{"compound": "Hf9W4Se", "space_group": "P63/mmc, hexagonal", "method": "DFT (r2SCAN)", "total magnetic moment per atom [μ_B/atom]": 0.00}
{"compound": "rock-salt ZrC", "space_group": "Fm-3m", "method": "r2SCAN+rVV10", "ΔH_f [eV/atom]": -1.03, "observed": "formation enthalpy = -201.1 kJ/mol (298 K)"}
{"compound": "Cu7AgP16", "space_group": "P1, triclinic", "method": "DFT (r2SCAN)", "ΔH_f [eV/atom]": -0.14}
{"compound": "Fe7Co(110) surface", "space_group": "Im-3m, cubic", "method": "DFT (r2SCAN)", "r²SCAN ΔE_ads(H) [eV]": -0.78, "r²SCAN ΔE_ads(S) [eV]": -2.67, "E_ads(H) − E_ads(S) (r2SCAN) [eV]": 1.89}
{"compound": "Be4Te3Se", "space_group": "P-4m2", "system": "P on Se's site", "method": "the study of a defect (r2SCAN, against HSE06's band edges)", "ΔE_f of the defect at midgap under optimal growth conditions for its formation [eV]": -0.03}
{"compound": "ZrNbAl6", "space_group": "P4/mmm, tetragonal", "method": "r2SCAN+rVV10", "bulk modulus B [GPa]": 123}
{"compound": "Cu2MgIn2S5", "space_group": "Cm, monoclinic", "method": "DFT (r2SCAN)", "volume [A^3/atom]": 21.5}
{"compound": "Pb2Bi2Po2S3", "space_group": "P-3m1, trigonal", "system": "scheme: MBD-FI, parts: layers", "method": "HSE06+TS (on r2SCAN+rVV10's structures)", "exfoliation energy from HSE06 with the Tkatchenko–Scheffler correction [meV/Å^2]": 21.6}
{"compound": "CoNiAs2", "space_group": "P-3m1", "method": "DFT (r2SCAN)", "bulk modulus B [GPa]": 151}
{"compound": "MgAl2H8", "space_group": "P-3m1", "method": "hybrid DFT (HSE06)", "theoretical smallest direct band-gap energy E_g,dir [eV]": 6.17}
{"compound": "Ti4Ta2C5", "space_group": "C2/m, monoclinic", "system": "neutral vacant C site (VC)", "method": "DFT (r2SCAN)", "E_vac (most electronegative element) [eV]": 2.07, "change in net magnetic moment per vacancy [μB]": 0.00}
{"compound": "NbMn3Pd12", "space_group": "P4/mmm", "method": "DFT (r2SCAN)", "volume [A^3/atom]": 15.0}
{"compound": "NbTe4", "space_group": "P4/mcc, tetragonal", "system": "face: (0 0 1)", "method": "a learned potential, on slabs that it relaxed and DFT didn't", "Wulff-averaged surface energy from slabs optimized by a machine learning interatomic potential without DFT relaxation [J/m2]": 0.35, "area fraction of the dominant facet family in the Wulff shape (MLIP-relaxed slabs, no DFT relaxation) [%]": 40, "equilibrium crystal shape (ECS) flatness (slabs relaxed by ML potential, not DFT)": 1, "elongation of the Wulff polyhedron based on surface slabs relaxed by a machine-learned force field instead of DFT": 1.92, "ECS sphericity from MLFF-relaxed slabs without DFT relaxation": 0.89, "proportion of the equilibrium habit covered by {001} faces, based on MLP-relaxed slabs without DFT re-relaxation [%]": 0.00}
{"compound": "orthorhombic LaYO3", "space_group": "Pnma, orthorhombic", "method": "r2SCAN+rVV10", "ΔH_f [eV/atom]": -3.83}
{"compound": "HgCdTeSe", "space_group": "Cc, monoclinic", "method": "hybrid DFT (HSE06)", "theoretical bandgap [eV]": 0.66}
{"compound": "perovskite KTaO3", "method": "DFT (r2SCAN)", "total magnetic moment per atom [μ_B/atom]": 0.00}
{"compound": "CdGa4Sb4S", "space_group": "Cm, monoclinic", "method": "DFT (r2SCAN)", "density [g/cm3]": 5.37, "decomposition energy (negative if stable) [meV/atom]": 29, "cohesive energy of the solid [eV/atom]": 2.87}
{"compound": "K16Na16SnO3(TeO3)15", "space_group": "P3, trigonal", "method": "DFT (r2SCAN)", "ΔH_f [eV/atom]": -1.58}
{"compound": "Mg3TiO4(100) surface", "space_group": "Pm-3m, cubic", "method": "DFT (r2SCAN)", "surface formation energy [J/m2]": 1.02}
{"compound": "TaMoN", "space_group": "P4/nmm", "system": "(110) surface, slab: large", "method": "RPBE", "CO adsorption energy (RPBE) [eV]": -1.91}
{"compound": "tetradymite-type Sb2Te2Se", "method": "r2SCAN+D4", "theoretical smallest direct bandgap minus fundamental bandgap of an isolated layer [eV]": 0.20, "isolated-layer ionization energy IE (work function if metallic) [eV]": 5.07, "work function difference ΔΦ between the two faces of a free-standing layer [eV]": 0.00, "theoretical band gap shift of the free-standing single layer relative to the bulk [eV]": 0.60, "areal magnetization of an isolated monolayer [μB per nm²]": 0}
{"compound": "BaAl2Ge2(103) surface", "space_group": "I4/mmm, tetragonal", "method": "DFT (r2SCAN)", "surface formation energy [J/m2]": 0.56}
{"compound": "W2N3", "space_group": "P63/mmc, hexagonal", "method": "r2SCAN+D4", "E_exfol [meV/Å^2]": 32.8, "isolated-layer ionization energy IE (work function if metallic) [eV]": 7.175, "areal magnetization of an isolated monolayer [μB per nm²]": 0, "theoretical band gap shift of the free-standing single layer relative to the bulk [eV]": 0.00, "work function difference ΔΦ between the two faces of a free-standing layer [eV]": 0.00}
{"compound": "PaZrCo", "space_group": "P4/mbm", "system": "(211) surface, no spin", "method": "DFT (r2SCAN)", "surface formation energy [J/m2]": 1.69}